DFT results

Formula	System	Theory	Transition-state Bader charge of the reacting Ti atom [e]	Transition-state Bader charge of the reacting C atom [e]	Transition-state Bader charge of the reacting H atom [e]
bare TiN(100)	reaction Mo(cht)(CO)3 → C10H7MoO3* + H* (by C-H scission, on the surface's metal atoms; Mo(cht)(CO)3 = tricarbonyl(cycloheptatriene)molybdenum) at a full inhibitor layer of pyridine (bound by pyridine → C5H4N* + ½ H2; 4.5 per nm²), 1.78 nm² cell	r2SCAN+rVV10	1.95	-0.40	0.19